Simulation summary

[DFT-LDA] monoclinic Ba4AlGaTe8 (barium aluminum gallium telluride) (Pm, monoclinic) (remark: doubtful: it includes the strain energy of another functional's geometry): ΔE_mix vs. P21/m Ba2AlTe4 and P21/m Ba2GaTe4 = -0.010 meV atom⁻¹